C10H22N2O4Zn in C2/c, #15 was studied in r²SCAN+rVV10 shifted to the HSE06 gap, where its onset of direct absorption at 1 per μm equals 6.77 eV, its calculated onset above band gap equals 0.05 eV, its onset of direct absorption at 10 per μm equals 7.37 eV, its direct absorption at 589 nm equals 0.00 per μm and its efficiency of an ideal solar cell 0.5 μm thick by direct absorption equals 0.0 %.